DFT results

single Co adatom on free-standing pristine monolayer 1H-WSe2 under 4% biaxial tensile strain by RPBE on r²SCAN+rVV10 geometries (remark: the same calculation in r2SCAN+rVV10 missed its lab check) → binding energy (at its deepest site, against the free atom, positive if bound) 1.99 eV, energy relative to the free atom (at the transition state for passing through) -1.09 eV
Ni5Al3 [Cmmm], substitutional Ni on the Al sublattice paired with a single Al vacancy, with the a axis shorter than b by PBEsol (remark: the same calculation in r2SCAN missed its lab check on diffusion in compounds; a lower path may exist; a lower form of the defect may exist) → migration barrier (along a) 2.09 eV, activation energy of diffusion, formation plus migration (along a, stoichiometric crystal at 300 °C) 4.07 eV, migration barrier (along b) 2.05 eV, activation energy of diffusion, formation plus migration (along b, stoichiometric crystal at 300 °C) 4.04 eV
MoO on Si/Mo(321) at an Si precoverage of 16.2 atoms/nm², 1.11 nm² cell by r²SCAN+rVV10//rev-vdW-DF2 (remark: the same calculation in rev-vdW-DF2 missed its lab check on clean surfaces) → formation energy (against Mo(s), H2O(g) and H2(g)) -0.84 eV, change in adsorption energy from the clean surface (positive if weaker) 0.74 eV
the gas-phase ion-pair formation e⁻ + NiFCl → NiF⁺ + Cl⁻ + e⁻ by PBE0-D3(BJ)//ωB97X-D3(BJ) (remark: not checked against measurements) → thermochemical threshold energy at 0 K 9.87 eV
FeB-type TiSi [Pnma], averaged over orientations, single crystal with fully diffuse surfaces by r²SCAN + a Boltzmann size-effect model (remark: not checked against measurements; its bulk resistivity comes from a calculation that missed its lab check) → thin-film resistivity at 295 K (5 nm thick) 48.7 μΩ cm, thin-film resistivity at 295 K (10 nm thick) 35.3 μΩ cm, thin-film resistivity at 295 K (20 nm thick) 27.9 μΩ cm, thin-film resistivity at 295 K (50 nm thick) 23.2 μΩ cm
cubic diamond (C), hydrogen-boron pair (H_{i}–B_{C}), charge 0, atom: B with 1 H at 1.19 Å and 4 C at 1.53 to 1.87 Å, part of the defect by PBEsol ΔSCF on r²SCAN geometries (remark: such values missed their lab check, which had only other elements) → core-level B 1s binding-energy shift (relative to B on C's site at charge -1) 2.72 eV
bare monoclinic ZrO2(-111), Si atom (in C3H9Si; bonded to 3 C, and to O of the surface) of the adsorbed product of the step SiMe3(NMe2) → SiMe3* + NMe2*, coverage 0.75 per nm² by PBEsol ΔSCF on r²SCAN+rVV10 geometries (remark: its lab check passed, but had no case like this; the product may have lower forms) → core-level Si 2p3/2 binding energy (from the vacuum level of the adsorbate-free surface, calibrated to one measured line) 105.85 eV
a-Ga-Zn-O (cation ratio Ga:Zn = 5:1), H atom (neighbours Ga at 1.75 Å (which has 4 O), Ga at 2.03 Å (3 O), Ga at 2.19 Å (3 O); nearest O at 2.33 and 2.64 Å) at an O vacancy holding one H (charge 0; as H on metal; the missing O was bonded to 3 Ga; nearest metals Ga at 1.3 Å, Ga at 1.7 Å, Ga at 2.8 Å, Ga at 3.3 Å and Ga at 3.5 Å) by r2SCAN (remark: not checked against measurements; a learned potential made the glass; this form is never the stable one in HSE06) → isotropic ¹H hyperfine coupling 174 MHz, principal ¹H hyperfine value (smallest in size) 163 MHz, principal ¹H hyperfine value (middle in size) 164 MHz, principal ¹H hyperfine value (largest in size) 196 MHz
wurtzite Zn0.67Mg0.33O with Li on 8.33% of the cation sites and compensating vacancies on 4.17% of the O sites, stress-free, one quasi-random Zn28Mg16Li4O46 cell by LDA (remark: not checked against measurements) → lattice constant a 3.217 Å, lattice constant c 5.102 Å
the third transition state in the aqueous cleavage of the Ge-O bond of Ge(OH)3-OGe(OH)3 (a cluster model of GeO2) by acid hydrolysis with H3O⁺, 3 further explicit waters, etchant at 1 mol/L, associative path; at this point: H transfer by ωB97M-V/SMD//B3LYP-D4 → Ge-O Wiberg bond order (bond to the leaving group) 0.36, intrinsic atomic orbital charge on the central Ge 1.76 e, intrinsic atomic orbital charge on the leaving O -0.77 e
gas-phase protolysis Mo(CH2CHCH2)Cp(CO)2 + CH3OH → Mo(CH2CHCH2)(CH3O)(CO)2 + CpH by r²SCAN-D4//ωB97X-D3(BJ) (remark: the same calculation in ωB97M-V missed its lab check on activation energies; the saddle lies below the separated products; part of the path wasn't followed, so the barrier may be higher) → activation enthalpy at 298 K (from separated reactants, singlet path) 113.8 kJ/mol
lone ruthenium adatom on monolayer WS2 by HSE06+D3(BJ)//r²SCAN+rVV10 (remark: the same calculation in r2SCAN+rVV10 missed its lab check on metal adatoms) → adsorption energy from the free atom (negative if bound) -2.437 eV
gaseous TaF4Cl, name: chlorotetrafluorotantalum by ωB97M-V without VV10//ωB97X-D3(BJ) → dipole moment 0.72 D
FCC Rh symmetric tilt grain boundary (Σ29, tilt axis [001], plane (520)) by RPBE (remark: not checked against measurements) → work of separation 3.11 J/m²
gaseous [V(OiPr)4]2 by ωB97M-V//PBE0-D3(BJ) (remark: a ground state's spin is unsure) → ground-state spin multiplicity 3
reduced-density amorphous InGaZnO4 (ρ = 5.53 g cm⁻³), O atom (bonded to 1 In, 1 Ga and 1 Zn at 1.91 to 2.06 Å), defect-free, quenched sample 1 by HSE06 on r²SCAN geometries (remark: such values missed their lab check; a learned potential made the glass) → quadrupole coupling C_Q of ¹⁷O 3.42 MHz
dissociation of Si(CH3)(OC(CF3)(CHC(CF3)(O)))* into SiOC(CF3)(CHC(CF3)(O))* and CH3* on the Ru(0001) surface by rev-vdW-DF2 (remark: this method missed its lab check) → activation barrier from the adsorbed reactant 1.08 eV
bixbyite In2O3, vacancy-magnesium pair (VIn–MgIn), charge -1, spin 1/2, on the In site with 6 O at a mean 2.18 Å and the In site with 6 O at a mean 2.19 Å, about C1 symmetry, nucleus: O with 1 O at 1.31 Å and 2 In at 2.42 to 2.49 Å, 1.31 Å from the atom with the most spin by r²SCAN on HSE06 geometries → quadrupole coupling eQVzz/h of ¹⁷O -14.0 MHz, net spin on the atom (in its Voronoi cell) 0.439 electrons
monoclinic Ga2O3, phosphorus incorporated on the oxygen sublattice (PO), threefold (two tetrahedral Ga neighbors) O site, charge +1, P relaxed off the site, no free-carrier scattering, 1e20 defects/cm³ by HSE06 (partly with r²SCAN force constants) + T-matrix and Boltzmann transport (remark: the same calculation in r2SCAN missed its lab check on dopants that give free carriers; the defect's scattering is probably a little low) → mean phonon-defect scattering rate (1.5 THz) 2.4 ns⁻¹, mean phonon-defect scattering rate (2 THz) 14 ns⁻¹, mean phonon-defect scattering rate (3 THz) 100 ns⁻¹, mean phonon-defect scattering rate (4 THz) 120 ns⁻¹, mean phonon-defect scattering rate (6 THz) 100 ns⁻¹
fluorine adatom on copper (100) by RPBE (remark: not checked against measurements) → adsorption energy from the free atom (negative if bound) -3.769 eV
the gas-phase dissociation SiF2(NCO) → SiF(NCO) + F by ωB97M-V//ωB97X-D3(BJ) (remark: not checked against measurements) → bond dissociation energy at 0 K 4.46 eV
GaN (0001) face bearing H2O on one in four first-layer Ga atoms and OH on all the others, once it has adsorbed 1.9 HF/nm², 1.05 nm² cell by r²SCAN+rVV10 (remark: the polar slab has an unscreened field; the starting surface has a lower form) → number of broken back bonds in the cell 0.0
a-InGaZnO (In:Ga:Zn = 1:1:2), Zn atom (bonded to 4 O; 3.91 Å from the defect) at an O vacancy holding two H (charge 0; as two H on metals; the missing O was bonded to 2 In and 2 Zn; nearest metals Zn at 2.1 Å, Zn at 2.2 Å, In at 2.2 Å, In at 2.5 Å and Zn at 3.5 Å) by r2SCAN (remark: not checked against measurements; a learned potential made the glass; with the core hole its sign may differ) → initial-state Zn 1s binding-energy shift (relative to its element's mean in the defect-free film) -0.12 eV, initial-state Zn 1s binding-energy shift (relative to the same atom without the defect) 0.12 eV
gas-phase silylation Ru(C2H5)Cp(CO)2 + SiH4 → Ru(C2H5)(SiH3)(CO)2 + CpH by transition-state theory with Eckart tunneling on ωB97M-V//ωB97X-D3(BJ) (remark: not checked against measurements) → log10 of the reaction probability per collision (100 °C, high-pressure limit) -30.3, log10 of the reaction probability per collision (200 °C, high-pressure limit) -24.8, log10 of the reaction probability per collision (300 °C, high-pressure limit) -21.2, log10 of the reaction probability per collision (400 °C, high-pressure limit) -18.7